{"formula": "monoclinic Hf4MgN8Zn3", "sg": "C2", "xc": "HSE", "mean separation ⟨d⟩ between zinc and its 4 closest neighbors [Å]": 2.091, "mean separation ⟨d⟩ between magnesium and its 4 closest neighbors [Å]": 2.099}